## amorphous Ta₂O₅ surface with an OH density of 4.7 nm⁻², reaction MoCl5 → MoCl4* + Cl* at a full inhibitor layer of aniline (bound by aniline + OH* → C6H6N* + H2O; 3.9 per nm²), supercell area of 1.27 nm²
optB88-vdW//r2SCAN+rVV10 results
remark: not checked against measurements; from a constrained structure, not a true saddle; its electronic state is in doubt; one patch of a glass that a learned potential made; the adsorbed precursor is ionized, so this holds only at about one per cell; the constraint may raise the top; the slab has a lower form
ΔE‡ (from the adsorbed state): 2.30 eV